Calculated properties

crystal; system; functional; remark; layer-resolved CBM weight (layer 1, numbered bottom to top) [%]; layer-resolved CBM weight (layer 2, numbered bottom to top) [%]; layer-resolved CBM weight (layer 3, numbered bottom to top) [%]; layer-resolved CBM weight (layer 4, numbered bottom to top) [%]
a 4-layer stack of GaS in AbbA BccB CbbC BaaB stacking; sites lettered from the bottom, anions in capitals; rev-vdW-DF2 with spin-orbit coupling; not checked against measurements; 22; 32; 29; 17